Simulation summary

r2SCAN meta-GGA run on HfSc2Ru3 (P4/mmm) finished: phonon-induced electrical resistivity in the c direction at 300 K = 5.439 μΩ cm, conduction-electron mean free path at 300 K = 18.19 nm
PET-OMat-S (machine-learned potential) run on Pb3O4 (red lead) (Pbam), under uniaxial strain of +4.5% in the [010] direction finished: strain energy = 6.439 meV/atom, σ_uniaxial (tensile > 0) = 2.389 GPa
DFT (PBEsol) run on Y4PdZn (P4/mmm) finished: elastic modulus C33 = 76.18 GPa, elastic modulus C44 = 34.08 GPa, ν_VRH = 0.282, polycrystalline P-wave velocity = 4.068 km/s, polycrystalline transverse sound velocity = 2.243 km/s, Θ_D (elastic) = 254.8 K
DFT-LDA run on NbMo2 (Cmme) finished: mean atomic volume = 16 Å^3/atom
r2SCAN meta-GGA run on NaAgF2 (P2_1/m), under uniaxial strain of -1% in the [100] direction (remark: without LO-TO splitting) finished: highest phonon wavenumber at q = 0 (without LO–TO splitting) = 314 cm^-1
DFT (PBEsol) run on Zn3Mg2STe4 (R3m) finished: lowest zone-center optical phonon frequency (negative if imaginary) = 24.91 cm^-1
DFT-LDA run on AlB (R3m) finished: theoretical E_g = 0.0 eV
PET-OMat-S (machine-learned potential) run on In2GaP2As (Cm) finished: Voigt–Reuss–Hill shear modulus = 32.65 GPa, polycrystalline Young's modulus (Hill) = 82.59 GPa, ν_VRH = 0.265, empirical-model Hv = 4.930 GPa, polycrystalline P-wave velocity = 4.636 km/s, polycrystalline transverse sound velocity = 2.623 km/s
DFT-LDA run on IrAl (P3m1) finished: theoretical E_g = 0.0 eV
r2SCAN meta-GGA run on YCuSnSe2S (Cc), +2.4% biaxial strain in the (100) plane finished: low-frequency dielectric constant = 22
r2SCAN meta-GGA run on Na3Eu2BiS6 (C2/m) finished: K_0 = 42 GPa
HSE06 hybrid DFT run on Cs2P2SO5 (Imm2) finished: max. Γ phonon freq. (computed cell) = 1277 cm^-1